{"compound": "tetragonal SnAuCu", "space_group": "I4/mmm", "system": "r2SCAN-relaxed structure", "method": "r²SCAN + SOC", "v_F (Fermi-surface average) [×10⁵ m/s]": 11.5}
{"compound": "hexagonal Be2Hf", "space_group": "P6/mmm", "system": "r2SCAN-relaxed structure", "method": "r²SCAN + SOC", "remark": "the lattice has imaginary phonons at 295 K in one or more functionals", "v_F (Fermi-surface average) [×10⁵ m/s]": 5.60}
{"compound": "monoclinic La6Ge3I5", "space_group": "C2/m", "system": "r²SCAN geometry, b < c < a setting", "method": "LAK", "remark": "without dispersion, so weakly bound layers or chains may lie too far apart", "v_F (Fermi-surface average) [×10⁵ m/s]": 4.38}
{"compound": "orthorhombic GaNi2Lu6", "space_group": "Immm", "system": "crystal structure from r²SCAN, cell edges a, b, c in order of increasing length", "method": "r2SCAN meta-GGA", "v_F (Fermi-surface average) [×10⁵ m/s]": 2.28}
{"compound": "LiMo6S8", "space_group": "R-3", "system": "r2SCAN structure", "method": "LAK", "v_F (Fermi-surface average) [×10⁵ m/s]": 2.20}
{"compound": "orthorhombic TiAs2 (titanium diarsenide)", "space_group": "Pnnm", "system": "geometry optimized at the r²SCAN level, axis convention c < a < b", "method": "HSE06 hybrid DFT", "v_F (Fermi-surface average) [×10⁵ m/s]": 4.38}
{"compound": "orthorhombic NiTaP2", "space_group": "Pnma", "system": "r2SCAN-optimized geometry with lattice parameters b < a < c", "method": "r2SCAN meta-GGA", "v_F (Fermi-surface average) [×10⁵ m/s]": 4.30}
{"compound": "tetragonal CdHf", "space_group": "P4/nmm", "system": "r2SCAN-relaxed structure", "method": "r²SCAN + SOC", "v_F (Fermi-surface average) [×10⁵ m/s]": 6.61}
{"compound": "B2 BeTi", "system": "r2SCAN-relaxed structure", "method": "LAK", "v_F (Fermi-surface average) [×10⁵ m/s]": 3.69}
{"compound": "orthorhombic PtLi2H2", "space_group": "Immm", "system": "crystal structure from r²SCAN, cell edges a, b, c in order of increasing length", "method": "DFT (PBEsol)", "v_F (Fermi-surface average) [×10⁵ m/s]": 10.2}
{"compound": "tetragonal Be12W", "space_group": "I4/mmm", "system": "r2SCAN-relaxed structure", "method": "r²SCAN + SOC", "v_F (Fermi-surface average) [×10⁵ m/s]": 7.85}
{"compound": "cubic Pt2Y", "space_group": "Fd-3m", "system": "r2SCAN-relaxed structure", "method": "r²SCAN + SOC", "v_F (Fermi-surface average) [×10⁵ m/s]": 4.52}
{"compound": "rhombohedral Cu9S5", "space_group": "R-3m", "system": "r2SCAN-relaxed structure", "method": "HSE06 hybrid DFT", "v_F (Fermi-surface average) [×10⁵ m/s]": 3.77}
{"compound": "tetragonal Pd2BaSb2", "space_group": "I4/mmm", "system": "r2SCAN-relaxed structure", "method": "LAK", "remark": "without dispersion, so weakly bound layers or chains may lie too far apart", "v_F (Fermi-surface average) [×10⁵ m/s]": 7.85}
{"compound": "C14 Be2W", "space_group": "P63/mmc", "system": "r2SCAN-relaxed structure", "method": "HSE06 hybrid DFT", "v_F (Fermi-surface average) [×10⁵ m/s]": 5.11}
{"compound": "Cu3AsSe4", "space_group": "I-42m", "system": "r2SCAN structure", "method": "r²SCAN + SOC", "v_F (Fermi-surface average) [×10⁵ m/s]": 3.51}
{"compound": "CaGe2", "space_group": "P63mc", "system": "r2SCAN structure", "method": "DFT (PBEsol)", "v_F (Fermi-surface average) [×10⁵ m/s]": 5.38}
{"compound": "hexagonal PbPt", "system": "r2SCAN-relaxed structure", "method": "HSE06 hybrid DFT", "v_F (Fermi-surface average) [×10⁵ m/s]": 11.8}
{"compound": "hexagonal AlZnY", "space_group": "P63/mmc", "system": "r2SCAN-relaxed structure", "method": "LAK", "v_F (Fermi-surface average) [×10⁵ m/s]": 5.77}
{"compound": "orthorhombic Cd4Cu7As", "space_group": "Pnnm", "system": "geometry optimized at the r²SCAN level, axis convention c < a < b", "method": "LAK", "v_F (Fermi-surface average) [×10⁵ m/s]": 6.34}
{"compound": "cubic perovskite NbSrO3", "space_group": "Pm-3m", "system": "r2SCAN-relaxed structure", "method": "DFT (PBEsol)", "v_F (Fermi-surface average) [×10⁵ m/s]": 7.03}
{"compound": "hexagonal PbCuLa", "space_group": "P63/mmc", "system": "r2SCAN-relaxed structure", "method": "r2SCAN meta-GGA", "v_F (Fermi-surface average) [×10⁵ m/s]": 5.32}
{"compound": "B2 LuZn", "space_group": "Pm-3m", "system": "r2SCAN structure", "method": "r²SCAN + SOC", "v_F (Fermi-surface average) [×10⁵ m/s]": 5.99}
{"compound": "Li4Ba3Bi4", "space_group": "Immm", "system": "r2SCAN structure, axes a < b < c", "method": "HSE06 hybrid DFT", "remark": "without dispersion, so weakly bound layers or chains may lie too far apart; its Fermi surface is small, so slight doping could change this greatly", "v_F (Fermi-surface average) [×10⁵ m/s]": 4.20}